Tl2TiBrCl5 in I4mm, No. 107 by r²SCAN+rVV10 → m_h (∥ ab) 1.4 m0, m_h* along c 1.3 m0
Sr2AuIn7 in P4mm by r2SCAN → worst-axis resistivity scaling figure of merit ρ_0 × λ 83.0 ×10⁻¹⁶ Ω m²
ordered Sr0.5Ca1.5LaSbO6 in P1, No. 1 by r2SCAN → elastic tensor component C44 72.7 GPa, elastic tensor component C55 62.8 GPa, elastic tensor component C66 70.6 GPa, elastic tensor component C14 1.5 GPa, elastic tensor component C15 -1.1 GPa, elastic tensor component C16 4.4 GPa
YPd2Al in R-3m, No. 166 by r2SCAN → unscreened Drude plasma energy 6.26 eV, minimum unscreened plasma energy over polarizations 4.62 eV, first (lowest) plasmon energy 12.01 eV, plasmonic FOM (−Re ε/Im ε) at 633 nm 0.37, total solar absorptance of an opaque surface 34 %, daylight transmittance of a 10 nm film 42 %